First-principles data

[PET-OMAD-S (machine-learned potential)] NbW4 (C2/m), (100) surface, 13.0 Å thick: surface energy σ = 3.6 J m-2